Simulation summary

Within r²SCAN+U, Han purple (BaCuSi<sub>2</sub>O<sub>6</sub>) in I4/mmm is found to have a D<sub>calc</sub> of 4.22 g/cm3 and an E<sub>compound</sub> − E<sub>competing</sub> phases of 7 meV atom⁻¹.
Within r²SCAN, Pd<sub>3</sub>SnO<sub>8</sub> in P2/m is found to have a D<sub>calc</sub> of 6.37 g/cm3 and a cohesion energy of 3.95 eV atom⁻¹.
Within r²SCAN+rVV10, CoIrSe3 in P21/c is found to have a D<sub>calc</sub> of 9.48 g/cm3, an E<sub>compound</sub> − E<sub>competing</sub> phases of 56 meV atom⁻¹ and a cohesion energy of 4.45 eV atom⁻¹.
Within r²SCAN+rVV10, MgIn<sub>2</sub>Se<sub>4</sub> in R-3m is found to have a D<sub>calc</sub> of 4.98 g/cm3, an E<sub>compound</sub> − E<sub>competing</sub> phases of -11 meV atom⁻¹ and a cohesion energy of 3.47 eV atom⁻¹.
Pr<sub>23</sub>Os<sub>7</sub>Tl<sub>4</sub> in P6<sub>3</sub>mc was studied in r²SCAN, where its D<sub>calc</sub> equals 8.91 g/cm3, its E<sub>compound</sub> − E<sub>competing</sub> phases equals 28 meV atom⁻¹ and its density of states at the Fermi energy equals 0.93 per eV per atom.
Within r²SCAN+rVV10, NaTlCl<sub>2</sub> in R-3m is found to have a D<sub>calc</sub> of 4.69 g/cm3, an E<sub>compound</sub> − E<sub>competing</sub> phases of 34 meV atom⁻¹ and a cohesion energy of 3.17 eV atom⁻¹.
VSbO<sub>5</sub> in C2/c was studied in r²SCAN+rVV10, where its D<sub>calc</sub> equals 4.25 g/cm3 and its cohesion energy equals 5.15 eV atom⁻¹.
Measurements on SiP (Cmc21) find a density of 2.4 g/cm³ (powder). Within r²SCAN, SiP in P4<sub>2</sub>/m is found to have a D<sub>calc</sub> of 2.01 g/cm3, an E<sub>compound</sub> − E<sub>competing</sub> phases of 26 meV atom⁻¹ and a cohesion energy of 4.18 eV atom⁻¹.